Crystal  Symmetry  Functional  Result
GePd4Si3Sr2  P-4m2, No. 115  r2SCAN meta-GGA  compression modulus 101 GPa
Ta2VW3  P4/mmm  r2SCAN meta-GGA  average Bader charge of Ta 0.67 e; average Bader charge of V 0.77 e; average Bader charge of W -0.70 e
C10H15N5O4  P21, No. 4  r²SCAN+rVV10  hydrostatic pressure coefficient of the energy gap -128 meV/GPa; calculated V(dE_g/dV) 2.18 eV; calculated change in the smallest direct energy gap per unit volumetric strain 0.64 eV; incompressibility K 17.0 GPa
Bi2Te3  Pnma  r²SCAN + SOC  spin splitting ΔEVB 0.00 meV; coefficient α of the SOC-induced valence-band spin splitting 0.00 eV Å; CB spin splitting 0.00 meV; spin-splitting coefficient αCB 0.00 eV Å